Within DFT (r2SCAN), InAgAt<sub>4</sub> [I-4] (under biaxial strain of +0.8% in the (001) plane) is found to have an E<sub>strain</sub> of 0.109 meV atom⁻¹ and a ⟨σ<sub>∥</sub>⟩ (tension positive) of 0.047 GPa. Within DFT (LDA), MgPb3SnS5 [R3m] (-1.2% uniaxial strain along [0001]) is found to have an E<sub>strain</sub> of 0.673 meV atom⁻¹ and a uniaxial tensile stress (negative in compression) of -0.794 GPa. V<sub>2</sub>LuLaO<sub>8</sub> [I-4m2] (under biaxial strain of +1% in the (001) plane) was studied in r²SCAN+rVV10, where its E<sub>strain</sub> equals 2.011 meV atom⁻¹ and its ⟨σ<sub>∥</sub>⟩ (tension positive) equals 2.272 GPa. Within EAM (force field), Ag<sub>2</sub>Pt<sub>5</sub>Pd [Immm] (uniaxial strain ε = +0.8% along [001]) is found to have an E<sub>strain</sub> of 0.343 meV atom⁻¹ and a uniaxial tensile stress (negative in compression) of 0.909 GPa. Within optB88-vdW, β-cristobalite SiO2 [I-42d] (-1% uniaxial strain along [110]) is found to have an E<sub>strain</sub> of 0.175 meV atom⁻¹ and a uniaxial tensile stress (negative in compression) of -0.401 GPa. Zn<sub>4</sub>BeS<sub>3</sub>Te<sub>2</sub> [R3m] (under biaxial strain of -2% in the (10-10) plane) was studied in r²SCAN+D3(BJ)-ATM, where its E<sub>strain</sub> equals 6.706 meV atom⁻¹ and its ⟨σ<sub>∥</sub>⟩ (tension positive) equals -2.470 GPa. Cs3Ag2Cl2Br3 [I4/mmm] (+1% uniaxial strain along [110]) was studied in CHGNet 0.3.0 (machine-learned potential), where its E<sub>strain</sub> equals 0.250 meV atom⁻¹ and its uniaxial tensile stress (negative in compression) equals 0.205 GPa. PbGe8Si3 [P3m1] (+2.25% shear strain between [1-100] and [11-20]) was studied in LAK, where its E<sub>strain</sub> equals 2.041 meV atom⁻¹ and its shear stress component equals 1.169 GPa. Al<sub>2</sub>In<sub>2</sub>PAs<sub>3</sub> [R3m] (shear strain of +2.25% between the [1-100] and [11-20] directions) was studied in DFT (LDA), where its E<sub>strain</sub> equals 1.509 meV atom⁻¹ and its shear stress component equals 0.876 GPa. Within PET-OMAD-S (machine-learned potential), bcc Mo (under biaxial strain of -1.6% in the (110) plane) is found to have an E<sub>strain</sub> of 9.109 meV atom⁻¹ and a ⟨σ<sub>∥</sub>⟩ (tension positive) of -6.202 GPa. Within r²SCAN+rVV10, 1T-HfS<sub>2</sub> (shear strain of +3% between the [1-100] and [11-20] directions) is found to have an E<sub>strain</sub> of 3.901 meV atom⁻¹ and a shear stress component of 1.862 GPa. rock-salt CdS [Fm-3m] ((001) biaxial strain, ε<sub>∥</sub> = +2%, ε<sub>⊥</sub> = 0) was studied in PET-OMat-S (machine-learned potential), where its E<sub>strain</sub> equals 7.766 meV atom⁻¹ and its ⟨σ<sub>∥</sub>⟩ (tension positive) equals 2.892 GPa. SrCa3O4 [Pm-3m] (+3% biaxial strain in the (001) plane) was studied in PBEsol+D3(BJ), where its E<sub>strain</sub> equals 18.78 meV atom⁻¹ and its ⟨σ<sub>∥</sub>⟩ (tension positive) equals 6.590 GPa. Pt<sub>2</sub>Mo [Immm] (uniaxial strain ε = -2% along [010]) was studied in MEAM (force field), where its E<sub>strain</sub> equals 3.548 meV atom⁻¹ and its uniaxial tensile stress (negative in compression) equals -3.796 GPa. Ga<sub>2</sub>InTe<sub>2</sub>Se [Cm] (under biaxial strain of +3% in the (001) plane) was studied in rVV10, where its E<sub>strain</sub> equals 9.227 meV atom⁻¹ and its ⟨σ<sub>∥</sub>⟩ (tension positive) equals 1.425 GPa. chalcopyrite-type CuPN<sub>2</sub> (uniaxial strain ε = -1.2% along [001]) was studied in DFT (LDA), where its E<sub>strain</sub> equals 0.989 meV atom⁻¹ and its uniaxial tensile stress (negative in compression) equals -2.782 GPa. ZnMg<sub>2</sub>O<sub>3</sub> [I4/mmm] (+2.4% axial strain along [110] at fixed cross-section) was studied in rigid-ion Morse (force field), where its E<sub>strain</sub> equals 4.515 meV atom⁻¹ and its uniaxial tensile stress (negative in compression) equals 6.081 GPa. Within DFT (r2SCAN), GaAl3N4 [R-3m] (-3% biaxial strain in the (0001) plane, other dimensions held) is found to have an E<sub>strain</sub> of 39.01 meV atom⁻¹ and a ⟨σ<sub>∥</sub>⟩ (tension positive) of -25.66 GPa. Al<sub>3</sub>YO<sub>6</sub> [R3] (+2.25% axial strain along [0001] at fixed cross-section) was studied in DFT (PBEsol), where its E<sub>strain</sub> equals 4.566 meV atom⁻¹ and its uniaxial tensile stress (negative in compression) equals 6.665 GPa. Within PET-OMAD-S (machine-learned potential), B<sub>2</sub>NP [P3m1] (under biaxial strain of +1% in the (10-10) plane) is found to have an E<sub>strain</sub> of 3.044 meV atom⁻¹ and a ⟨σ<sub>∥</sub>⟩ (tension positive) of 5.474 GPa. CrB-type ScSi [Cmcm] (uniaxial strain ε = -2% along [010]) was studied in CHGNet 0.3.0 (machine-learned potential), where its E<sub>strain</sub> equals 2.008 meV atom⁻¹ and its uniaxial tensile stress (negative in compression) equals -1.465 GPa. ordered HgS<sub>0.5</sub>Te<sub>0.5</sub> [P-4m2] ((001) biaxial strain, ε<sub>∥</sub> = +3%, ε<sub>⊥</sub> = 0) was studied in SCAN+rVV10, where its E<sub>strain</sub> equals 17.45 meV atom⁻¹ and its ⟨σ<sub>∥</sub>⟩ (tension positive) equals 2.859 GPa. Within SevenNet-0+D3(BJ) (machine-learned potential), TeP2O6F2 [P-3] (+1% biaxial strain in the (0001) plane) is found to have an E<sub>strain</sub> of 0.239 meV atom⁻¹ and a ⟨σ<sub>∥</sub>⟩ (tension positive) of 0.270 GPa. Within PET-MAD-S 1.6 (machine-learned potential), BaSiO<sub>3</sub> [R-3m] (uniaxial strain ε = -1.5% along [1-100]) is found to have an E<sub>strain</sub> of 2.000 meV atom⁻¹ and a uniaxial tensile stress (negative in compression) of -3.631 GPa. Pb3SnSeTe3 [P4/mmm] (+1% biaxial strain in the (001) plane) was studied in PET-OMat-S (machine-learned potential), where its E<sub>strain</sub> equals 2.088 meV atom⁻¹ and its ⟨σ<sub>∥</sub>⟩ (tension positive) equals 0.973 GPa. Within DFT (r2SCAN), Ru<sub>2</sub>YGeSi [I4mm] ((001) biaxial strain, ε<sub>∥</sub> = +3%, ε<sub>⊥</sub> = 0) is found to have an E<sub>strain</sub> of 34.31 meV atom⁻¹ and a ⟨σ<sub>∥</sub>⟩ (tension positive) of 10.10 GPa. Within DFT (PBEsol), PdSeO<sub>4</sub> [C2/c] (uniaxial strain ε = +2.4% along [100]) is found to have an E<sub>strain</sub> of 0.494 meV atom⁻¹ and a uniaxial tensile stress (negative in compression) of 0.450 GPa. Au<sub>2</sub>MgCa [P4/mmm] (shear strain of +3.6% between the [100] and [001] directions) was studied in PET-MAD-S 1.6 (machine-learned potential), where its E<sub>strain</sub> equals 2.619 meV atom⁻¹ and its shear stress component equals 1.133 GPa. BiMgRb [P4/nmm] (under biaxial strain of -2.25% in the (110) plane) was studied in mBEEF, where its E<sub>strain</sub> equals 5.503 meV atom⁻¹ and its ⟨σ<sub>∥</sub>⟩ (tension positive) equals -1.090 GPa. SrMg3SnN4 [Cm] (+0.75% biaxial strain in the (001) plane) was studied in DFT (PBEsol), where its E<sub>strain</sub> equals 0.708 meV atom⁻¹ and its ⟨σ<sub>∥</sub>⟩ (tension positive) equals 1.047 GPa. Cu<sub>2</sub>BaGeSe<sub>4</sub> [I222] (under biaxial strain of -1.5% in the (001) plane) was studied in DFT (PBEsol), where its E<sub>strain</sub> equals 2.549 meV atom⁻¹ and its ⟨σ<sub>∥</sub>⟩ (tension positive) equals -1.102 GPa. In<sub>4</sub>N<sub>2</sub>PSb [P3m1] (under biaxial strain of -2% in the (0001) plane) was studied in HSEsol (remark: doubtful), where its E<sub>strain</sub> equals 7.717 meV atom⁻¹.